r2SCAN+rVV10 predicts that the I$\bar{4}$ Zr$_{3}$Te(100)/Fm$\bar{3}$m CaF$_{2}$(110) interface has a shortest distance across of 2.23 Å and an interface dipole of 1.78 eV. r2SCAN+rVV10 gives the I4/mmm In(101)/Fd$\bar{3}$m ZnCr$_{2}$O$_{4}$(111) interface a shortest distance across of 2.13 Å and an interface dipole of -0.894 eV. r2SCAN+rVV10 predicts that I4/mcm Ta2Si(101) on Pmc21 AlGaN2(110) [wurtzite (10-10)] has a shortest distance across of 1.87 Å and an interface dipole of -0.0770 eV. r2SCAN+rVV10 predicts that the P4$_{2}$/mnm IrO$_{2}$(100)/Cmcm Sr$_{2}$Ta$_{2}$O$_{7}$(010) interface has a shortest distance across of 2.14 Å and an interface dipole of 1.51 eV.